[transition-state theory on rev-vdW-DF2//r2SCAN+rVV10 (no better than guessing on published processes)] pristine Mo(110) compared with an amorphous Si3N4 surface carrying 4.3 NH2 and 4.3 NH groups per nm², initial uptake of MoO2Cl2 after the inhibitor benzotriazole (100 Pa; a full layer wherever it stays), 10 Pa precursor partial pressure (remark: this method missed its lab check on sticking probabilities; first steps on ideal surfaces, not a film's selectivity; one patch of a glass that a learned potential made; the limits are for a further step that takes 1 s or no time; the slab has a lower form; this approach missed its lab check on selectivity; uptake on Mo(110) may be too high; uptake on Si3N4 may be too high): lower bound on log10(r_uptake on Mo(110) / r_uptake on Si3N4) at 250 °C = 13.3, lower bound on log10(r_uptake on Mo(110) / r_uptake on Si3N4) at 400 °C = 11.4, lower bound on log10(r_uptake on Mo(110) / r_uptake on Si3N4) at 550 °C = 6.4, upper limit of log10 of the uptake rate on Mo(110) over that on Si3N4 at 250 °C = 15.2, upper limit of log10 of the uptake rate on Mo(110) over that on Si3N4 at 400 °C = 12.9, upper limit of log10 of the uptake rate on Mo(110) over that on Si3N4 at 550 °C = 11.3